DFT results

an optimally tuned hybrid with spin-orbit coupling predicts that Mg3CdIn8S16 in P2/m, #10 has a calculated band gap of 2.10 eV.
r²SCAN predicts that a (210) slab of cubic barium calcium tungsten oxide has a surface energy of 1.18 J/m².
r²SCAN+rVV10 predicts that Ca5Ag4Mg5F24 in P21/c, #14 has a formation energy of -3.45 eV per atom.
GGA-PBEsol predicts that Ba6Mg23 in Fm-3m, #225 (remark: the magnetic order is undecided) has a net magnetic moment of 0.03 μB per atom.
r²SCAN gives Co3Zn4 in P-3m1 a formation energy of 0.03 eV per atom.
the study of doping limits (r²SCAN, against HSE06's band edges) gives perovskite lanthanum rhodium oxide a n-type doping limit below the conduction-band bottom of 0.45 eV and a p-type doping limit above the valence-band top of -1.36 eV.
HSE gives CsNb3O8 in P21/m, #11 a calculated least direct gap of 4.20 eV, a calculated band gap with spin-orbit coupling of 3.96 eV, a density of 4.52 g/cm³ and an energy above competing phases of 22 meV/atom.
r²SCAN gives Mo11N16 in R-3m, #166 (remark: the magnetic order is undecided) a net magnetic moment of 0.00 μB per atom.